DFT results

ordered Ga0.5Al0.5Sb (space group P-4m2, No. 115), substitutional ruthenium impurity at the gallium site, ordered phase of the alloy; HSE06; d_NN(Ru–Sb) at q = +1: 2.54 angstrom; distance of the Ru atom from the lattice site, charge +1: 0.07 angstrom; d_NN(Ru–Sb) at q = 0: 2.56 angstrom; distance of the Ru atom from the lattice site, charge 0: 0.08 angstrom; d_NN(Ru–Sb) at q = -1: 2.57 angstrom; distance of the Ru atom from the lattice site, charge -1: 0.03 angstrom